{"formula": "non-crystalline InGaZnO₄ formed by cooling at 270 kelvin per picosecond", "case": "Ga atom (bonded to 5 O at 1.88 to 2.02 Å), sample 4, generated by quenching, no defect introduced", "xc": "r2SCAN with semicore states", "remark": "such values missed their lab check; a learned potential made the glass", "quadrupole coupling C_Q of ⁷¹Ga [MHz]": -18.3}
{"formula": "amorphous In-Ga-Zn oxide (In:Ga:Zn = 1:3:2)", "case": "Ga atom (bonded to 4 O; 3.93 Å from the defect) at interstitial H (charge -1; as H on metal; nearest metals Zn at 1.7 Å, Zn at 2.1 Å, Ga at 2.5 Å, In at 3.2 Å and Zn at 3.4 Å)", "xc": "r²SCAN", "remark": "such values missed their lab check; a learned potential made the glass; usually not the lowest form at this charge", "quadrupole coupling C_Q of ⁷¹Ga [MHz]": -21.2, "field-gradient asymmetry η": 0.37}
{"formula": "amorphous Ga-Zn-O with Ga:Zn = 1:5", "case": "Ga atom (bonded to 4 O; 3.18 Å from the defect) at an O vacancy holding two H (charge +2; as one H on metal and a hydroxyl; the missing O was bonded to 4 Zn; nearest metals Zn at 2.1 Å, Zn at 2.2 Å, Zn at 2.3 Å, Zn at 2.8 Å and Zn at 3.7 Å)", "xc": "LAK on r2SCAN geometries", "remark": "such values missed their lab check; a learned potential made the glass", "quadrupole coupling C_Q of ⁷¹Ga [MHz]": 8.7}
{"formula": "amorphous indium gallium zinc oxide with an atomic ratio of In:Ga:Zn = 1:4:1", "case": "Ga atom (bonded to 4 O; 3.63 Å from the defect) at an O vacancy (charge 0; the missing O was bonded to 1 In and 2 Ga; nearest metals Ga at 1.3 Å, Ga at 1.6 Å, In at 2.2 Å, In at 3.4 Å and Ga at 3.4 Å)", "xc": "HSE06 on r2SCAN geometries", "remark": "such values missed their lab check; a learned potential made the glass", "quadrupole coupling C_Q of ⁷¹Ga [MHz]": 13.9}
{"formula": "amorphous indium gallium zinc oxide with an atomic ratio of In:Ga:Zn = 1:1:2", "case": "Ga atom (bonded to 5 O at 1.85 to 2.14 Å), sample 5, generated by quenching, no defect introduced", "xc": "HSE06 on r2SCAN geometries", "remark": "such values missed their lab check; a learned potential made the glass", "quadrupole coupling C_Q of ⁷¹Ga [MHz]": -20.7}
{"formula": "amorphous Ga-Zn-O with Ga:Zn = 1:1", "case": "Ga atom (bonded to 4 O at 1.82 to 1.91 Å), sample 2, generated by quenching, no defect introduced", "xc": "r2SCAN with semicore states", "remark": "such values missed their lab check; a learned potential made the glass", "quadrupole coupling C_Q of ⁷¹Ga [MHz]": -18.0}
{"formula": "amorphous indium gallium zinc oxide with an atomic ratio of In:Ga:Zn = 2:3:1", "case": "Ga atom (bonded to 4 O; 3.56 Å from the defect) at an O vacancy (charge 0; the missing O was bonded to 1 In and 2 Ga; nearest metals In at 1.4 Å, Ga at 2.0 Å, Ga at 2.5 Å, Zn at 3.5 Å and Ga at 3.5 Å)", "xc": "r²SCAN", "remark": "such values missed their lab check; a learned potential made the glass", "quadrupole coupling C_Q of ⁷¹Ga [MHz]": 7.4, "field-gradient asymmetry η": 0.65}
{"formula": "amorphous indium gallium zinc oxide with an atomic ratio of In:Ga:Zn = 3:2:1", "case": "Ga atom (bonded to 4 O at 1.84 to 1.90 Å) (the higher in coupling of 2 such), sample 2, generated by quenching, no defect introduced", "xc": "r2SCAN with semicore states", "remark": "such values missed their lab check; a learned potential made the glass", "quadrupole coupling C_Q of ⁷¹Ga [MHz]": 25.5}
{"formula": "amorphous indium gallium zinc oxide with an atomic ratio of In:Ga:Zn = 2:1:1", "case": "Ga atom (bonded to 5 O at 1.86 to 2.10 Å), sample 2, generated by quenching, no defect introduced", "xc": "HSE06 on r2SCAN geometries", "remark": "such values missed their lab check; a learned potential made the glass", "quadrupole coupling C_Q of ⁷¹Ga [MHz]": -15.3}
{"formula": "Ga₂O₃ (amorphous)", "case": "Ga atom (bonded to 4 O at 1.81 to 1.86 Å), sample 3, generated by quenching, no defect introduced", "xc": "r²SCAN", "remark": "such values missed their lab check; a learned potential made the glass; the sign means little, as η is near 1", "quadrupole coupling C_Q of ⁷¹Ga [MHz]": 17.3, "field-gradient asymmetry η": 0.94}
{"formula": "amorphous indium gallium zinc oxide with an atomic ratio of In:Ga:Zn = 2:1:2", "case": "Ga atom (bonded to 5 O; 3.26 Å from the defect) at interstitial H (charge +1; as a hydroxyl; nearest metals Ga at 2.3 Å, Ga at 2.5 Å, Zn at 2.7 Å, Ga at 3.3 Å and In at 3.3 Å)", "xc": "LAK on r2SCAN geometries", "remark": "such values missed their lab check; a learned potential made the glass; includes a lasting rearrangement of the glass", "quadrupole coupling C_Q of ⁷¹Ga [MHz]": 25.5}
{"formula": "amorphous In-Ga-Zn oxide (In:Ga:Zn = 1:3:6)", "case": "Ga atom (bonded to 4 O at 1.81 to 1.92 Å) (the lower in coupling of 2 such), defect-free, quenched sample 4", "xc": "r2SCAN with semicore states", "remark": "such values missed their lab check; a learned potential made the glass; the sign means little, as η is near 1", "quadrupole coupling C_Q of ⁷¹Ga [MHz]": -26.3}
{"formula": "amorphous indium gallium zinc oxide with an atomic ratio of In:Ga:Zn = 4:2:3", "case": "Ga atom (bonded to 5 O; 3.67 Å from the defect) at an O vacancy (charge +2; the missing O was bonded to 2 In and 2 Zn; nearest metals Zn at 2.3 Å, In at 2.5 Å, Zn at 2.6 Å, In at 3.1 Å and In at 3.3 Å)", "xc": "HSE06 on r2SCAN geometries", "remark": "such values missed their lab check; a learned potential made the glass", "quadrupole coupling C_Q of ⁷¹Ga [MHz]": 15.9}
{"formula": "amorphous indium gallium zinc oxide with an atomic ratio of In:Ga:Zn = 1:1:4", "case": "Ga atom (bonded to 4 O; 3.99 Å from the defect) at interstitial H (charge -1; as H on metal; nearest metals Zn at 1.6 Å, Zn at 1.7 Å, Zn at 2.9 Å, Ga at 3.2 Å and In at 3.5 Å)", "xc": "r²SCAN", "remark": "such values missed their lab check; a learned potential made the glass; usually not the lowest form at this charge; includes a lasting rearrangement of the glass", "quadrupole coupling C_Q of ⁷¹Ga [MHz]": -17.8, "field-gradient asymmetry η": 0.87}
{"formula": "amorphous Ga-Zn oxide (Ga:Zn = 5:1)", "case": "Ga atom (bonded to 5 O; 3.71 Å from the defect) at interstitial H (charge +1; as a hydroxyl; nearest metals Ga at 2.4 Å, Ga at 2.6 Å, Ga at 2.6 Å, Ga at 2.8 Å and Ga at 3.4 Å)", "xc": "HSE06 on r2SCAN geometries", "remark": "such values missed their lab check; a learned potential made the glass; includes a lasting rearrangement of the glass", "quadrupole coupling C_Q of ⁷¹Ga [MHz]": 23.8}
{"formula": "amorphous indium gallium zinc oxide with an atomic ratio of In:Ga:Zn = 5:1:6", "case": "Ga atom (bonded to 4 O; 3.24 Å from the defect) at an O vacancy (charge +2; the missing O was bonded to 2 In and 2 Zn; nearest metals Zn at 2.3 Å, In at 2.4 Å, Zn at 2.5 Å, In at 2.6 Å and Zn at 3.0 Å)", "xc": "HSE06 on r2SCAN geometries", "remark": "such values missed their lab check; a learned potential made the glass", "quadrupole coupling C_Q of ⁷¹Ga [MHz]": 22.1}
{"formula": "amorphous indium gallium zinc oxide with an atomic ratio of In:Ga:Zn = 1:2:1", "case": "Ga atom (neighbours O at 1.81, 1.86 and 1.88 Å; H at 1.58 Å; nearest metal In at 3.04 Å; 1.58 Å from the defect) at an O vacancy holding one H (charge -1; as H on metal; the missing O was bonded to 1 In and 2 Ga; nearest metals Ga at 1.9 Å, In at 2.5 Å, Ga at 2.7 Å, In at 3.0 Å and In at 3.6 Å)", "xc": "LAK on r2SCAN geometries", "remark": "such values missed their lab check; a learned potential made the glass; metals trap two of the electrons, and in HSE06 such forms are almost never as stable as charge +1; includes a lasting rearrangement of the glass", "quadrupole coupling C_Q of ⁷¹Ga [MHz]": 22.8, "field-gradient asymmetry η": 0.57}
{"formula": "amorphous Ga-Zn-O with Ga:Zn = 1:2", "case": "Ga atom (bonded to 5 O at 1.89 to 2.12 Å), sample 1, generated by quenching, no defect introduced", "xc": "HSE06 on r2SCAN geometries", "remark": "such values missed their lab check; a learned potential made the glass", "quadrupole coupling C_Q of ⁷¹Ga [MHz]": -24.6}
{"formula": "amorphous indium gallium zinc oxide with an atomic ratio of In:Ga:Zn = 2:2:1", "case": "Ga atom (bonded to 4 O; 3.74 Å from the defect) at interstitial H (charge -1; as a hydroxyl; nearest metals In at 2.5 Å, Zn at 2.5 Å, In at 2.9 Å, Zn at 3.0 Å and In at 3.2 Å)", "xc": "HSE06 on r2SCAN geometries", "remark": "such values missed their lab check; a learned potential made the glass; metals trap two of the electrons, and in HSE06 such forms are almost never as stable as charge +1; includes a lasting rearrangement of the glass; the sign means little, as η is near 1", "quadrupole coupling C_Q of ⁷¹Ga [MHz]": 17.8}